First-principles data

Task: estimate the HSE06 hybrid DFT result for magnesium replacing hafnium neighboring nitrogen replacing oxygen in monoclinic hafnium oxide (P2$_1$/c, monoclinic) (charge +2, spin 1/2, on the O site with 3 Hf at a mean 2.08 Å, about C1 symmetry, nucleus: O with 1 N at 1.31 Å and 2 Hf at 2.15 to 2.44 Å, 1.31 Å from the atom with the most spin).
Answer: oxygen-17 hyperfine interaction tensor eigenvalue closest to zero 14.1 MHz, principal component of A(¹⁷O) with the second-largest magnitude 15.7 MHz, largest-magnitude principal value of the ¹⁷O hyperfine tensor -94.8 MHz and core-polarization contribution to the ¹⁷O isotropic hyperfine coupling constant 28.7 MHz

Q: What does HSE06 hybrid DFT give for germanium replacing silicon neighboring an oxygen self-interstitial in quartz (silica) (P3$_2$21, trigonal) (charge +2, spin 1, about C1 symmetry, nucleus: O with 1 Si at 1.64 Å and 1 Ge at 1.72 Å, 2.61 Å from the atom with the most spin)?
A: The oxygen-17 hyperfine interaction tensor eigenvalue closest to zero is -1.13 MHz, the principal component of A(¹⁷O) with the second-largest magnitude is -1.19 MHz, the largest-magnitude principal value of the ¹⁷O hyperfine tensor is -6.48 MHz and the core-polarization contribution to the ¹⁷O isotropic hyperfine coupling constant is 1.15 MHz.

Task: estimate the HSE06 hybrid DFT result for a vacancy on the aluminum sublattice in alpha-alumina (charge -1, spin 1, about C1 symmetry, nucleus: O with 3 Al at 1.77 to 1.84 Å, 3.12 Å from the atom with the most spin).
Answer: oxygen-17 hyperfine interaction tensor eigenvalue closest to zero -0.65 MHz, principal component of A(¹⁷O) with the second-largest magnitude -1.12 MHz, largest-magnitude principal value of the ¹⁷O hyperfine tensor -12.8 MHz and core-polarization contribution to the ¹⁷O isotropic hyperfine coupling constant 3.29 MHz